Ba2Pd3Ge5 in Ibam
functional: r²SCAN
number of electrons in occupied 5p states per Ba atom: 6.0
DOS-weighted average of E − E_F over occupied Ba 5p states: -13.27 eV
number of electrons in occupied 4d states per Pd atom: 9.3
DOS-weighted average of E − E_F over occupied Pd 4d states: -3.33 eV
number of electrons in occupied 4s states per Ge atom: 1.6
DOS-weighted average of E − E_F over occupied Ge 4s states: -8.33 eV

Fe6Zn2C in P4/mmm
functional: r²SCAN
number of electrons in occupied 3d states per Fe atom: 6.8
DOS-weighted average of E − E_F over occupied Fe 3d states: -2.79 eV
number of electrons in occupied 3d states per Zn atom: 9.9
DOS-weighted average of E − E_F over occupied Zn 3d states: -7.54 eV
number of electrons in occupied 2p states per C atom: 3.6
DOS-weighted average of E − E_F over occupied C 2p states: -5.53 eV

monoclinic Ni2Rh3Pt4 in C2/m
functional: r²SCAN
number of electrons in occupied 3d states per Ni atom: 8.7
DOS-weighted average of E − E_F over occupied Ni 3d states: -2.09 eV
number of electrons in occupied 4d states per Rh atom: 8.2
DOS-weighted average of E − E_F over occupied Rh 4d states: -2.86 eV
number of electrons in occupied 5d states per Pt atom: 8.9
DOS-weighted average of E − E_F over occupied Pt 5d states: -3.76 eV

Rb2Pa(IO3)6 in R-3
functional: r²SCAN
number of electrons in occupied 4p states per Rb atom: 6.0
centroid of the occupied Rb 4p PDOS (E_VBM = 0): -11.60 eV
number of electrons in occupied 6d states per Pa atom: 1.3
centroid of the occupied Pa 6d PDOS (E_VBM = 0): -6.69 eV
number of electrons in occupied 5f states per Pa atom: 1.8
centroid of the occupied Pa 5f PDOS (E_VBM = 0): -2.15 eV

monoclinic Ca3Au4Zn2 in C2/m
functional: r²SCAN
number of electrons in occupied 5d states per Au atom: 9.8
DOS-weighted average of E − E_F over occupied Au 5d states: -4.80 eV
number of electrons in occupied 3d states per Zn atom: 10
DOS-weighted average of E − E_F over occupied Zn 3d states: -7.54 eV

PdPtAuIn in Pmmm
functional: r²SCAN
number of electrons in occupied 4d states per Pd atom: 9.4
DOS-weighted average of E − E_F over occupied Pd 4d states: -2.75 eV
number of electrons in occupied 5d states per Pt atom: 9.1
DOS-weighted average of E − E_F over occupied Pt 5d states: -2.88 eV
number of electrons in occupied 5d states per Au atom: 9.6
DOS-weighted average of E − E_F over occupied Au 5d states: -4.64 eV

Tl4Sc3NpTe8 in R-3m
functional: r²SCAN+rVV10
number of electrons in occupied 5f states per Np atom: 4.2
centroid of the occupied Np 5f PDOS (E_VBM = 0): -1.08 eV
number of electrons in occupied 5s states per Te atom: 1.7
centroid of the occupied Te 5s PDOS (E_VBM = 0): -11.38 eV
number of electrons in occupied 5p states per Te atom: 4.5
centroid of the occupied Te 5p PDOS (E_VBM = 0): -2.88 eV

orthorhombic Y6Ni2Ge in Immm
functional: r²SCAN
number of electrons in occupied 4p states per Ge atom: 3.2
DOS-weighted average of E − E_F over occupied Ge 4p states: -2.41 eV

CuNb2O6 in Pbcn
functional: r²SCAN
number of electrons in occupied 3d states per Cu atom: 9.2
centroid of the occupied Cu 3d PDOS (E_VBM = 0): -1.91 eV
number of electrons in occupied 4d states per Nb atom: 2.5
centroid of the occupied Nb 4d PDOS (E_VBM = 0): -4.27 eV
number of electrons in occupied 2p states per O atom: 4.9
centroid of the occupied O 2p PDOS (E_VBM = 0): -3.15 eV

rhombohedral ordered Na0.5Li0.5SnBr3 in R3
functional: r²SCAN+rVV10
number of electrons in occupied 5s states per Sn atom: 1.9
centroid of the occupied Sn 5s PDOS (E_VBM = 0): -5.02 eV
number of electrons in occupied 5p states per Sn atom: 1.5
number of electrons in occupied 4p states per Br atom: 5.5
centroid of the occupied Br 4p PDOS (E_VBM = 0): -2.28 eV

orthorhombic MgH2 (magnesium hydride) in Pbca
functional: r²SCAN
number of electrons in occupied 1s states per H atom: 1.7
centroid of the occupied H 1s PDOS (E_VBM = 0): -3.15 eV

Ba3Sr2Pd2 in C2/m
functional: r²SCAN
number of electrons in occupied 5p states per Ba atom: 6.0
DOS-weighted average of E − E_F over occupied Ba 5p states: -14.36 eV
number of electrons in occupied 4d states per Pd atom: 9.7
DOS-weighted average of E − E_F over occupied Pd 4d states: -2.77 eV

C11H20Cl3NO3 in P21
functional: r²SCAN+rVV10
number of electrons in occupied 2p states per N atom: 3.7
centroid of the occupied N 2p PDOS (E_VBM = 0): -6.53 eV
number of electrons in occupied 3p states per Cl atom: 5.0
centroid of the occupied Cl 3p PDOS (E_VBM = 0): -2.74 eV

monoclinic Er(SO4)(OH) in P2_1/c
functional: r²SCAN
number of electrons in occupied 5d states per Er atom: 1.2
centroid of the occupied Er 5d PDOS (E_VBM = 0): -3.73 eV
number of electrons in occupied 1s states per H atom: 0.3
centroid of the occupied H 1s PDOS (E_VBM = 0): -5.18 eV
number of electrons in occupied 3p states per S atom: 1.2
centroid of the occupied S 3p PDOS (E_VBM = 0): -6.25 eV

monoclinic Sc4PTeSe2 in P2/m
functional: r²SCAN
number of electrons in occupied 3d states per Sc atom: 1.9
DOS-weighted average of E − E_F over occupied Sc 3d states: -3.08 eV
number of electrons in occupied 3p states per P atom: 4.1
DOS-weighted average of E − E_F over occupied P 3p states: -3.67 eV
number of electrons in occupied 5s states per Te atom: 1.7
DOS-weighted average of E − E_F over occupied Te 5s states: -12.81 eV

tetragonal CrMn2CoN in P4/mmm
functional: r²SCAN
number of electrons in occupied 2p states per N atom: 4.4
DOS-weighted average of E − E_F over occupied N 2p states: -6.11 eV

C20H14N4O4 in P-1
functional: r²SCAN+rVV10
number of electrons in occupied 2p states per N atom: 2.7
centroid of the occupied N 2p PDOS (E_VBM = 0): -5.53 eV

triclinic KCO2N6 in P-1
functional: r²SCAN
number of electrons in occupied 2p states per N atom: 2.9
centroid of the occupied N 2p PDOS (E_VBM = 0): -4.47 eV

BeZnSn2As4 in I-4
functional: r²SCAN
number of electrons in occupied 3d states per Zn atom: 10
centroid of the occupied Zn 3d PDOS (E_VBM = 0): -6.98 eV
number of electrons in occupied 5s states per Sn atom: 1.3
centroid of the occupied Sn 5s PDOS (E_VBM = 0): -7.96 eV
number of electrons in occupied 5p states per Sn atom: 2.2
number of electrons in occupied 4s states per As atom: 1.6

orthorhombic La2RhIn in Cmcm
functional: r²SCAN
number of electrons in occupied 5s states per In atom: 1.2
DOS-weighted average of E − E_F over occupied In 5s states: -5.30 eV
number of electrons in occupied 5p states per In atom: 2.0
DOS-weighted average of E − E_F over occupied In 5p states: -1.54 eV

monoclinic Hf4Nb2In3C3 in C2/c
functional: r²SCAN
number of electrons in occupied 5d states per Hf atom: 2.9
DOS-weighted average of E − E_F over occupied Hf 5d states: -3.01 eV
number of electrons in occupied 4d states per Nb atom: 4.1
DOS-weighted average of E − E_F over occupied Nb 4d states: -2.93 eV
number of electrons in occupied 5s states per In atom: 1.1
DOS-weighted average of E − E_F over occupied In 5s states: -5.71 eV

tetragonal MgRuIr6 in P4/mmm
functional: r²SCAN
number of electrons in occupied 4d states per Ru atom: 7.2
DOS-weighted average of E − E_F over occupied Ru 4d states: -3.59 eV
number of electrons in occupied 5d states per Ir atom: 7.9
DOS-weighted average of E − E_F over occupied Ir 5d states: -3.43 eV

hexagonal Y3NiIn5 in P-62m
functional: r²SCAN
number of electrons in occupied 4d states per Y atom: 2.1
DOS-weighted average of E − E_F over occupied Y 4d states: -2.05 eV
number of electrons in occupied 3d states per Ni atom: 8.9
DOS-weighted average of E − E_F over occupied Ni 3d states: -1.86 eV
number of electrons in occupied 5s states per In atom: 1.0
DOS-weighted average of E − E_F over occupied In 5s states: -6.23 eV

YSiO2N in Cmcm
functional: r²SCAN
number of electrons in occupied 2p states per N atom: 4.5
centroid of the occupied N 2p PDOS (E_VBM = 0): -2.13 eV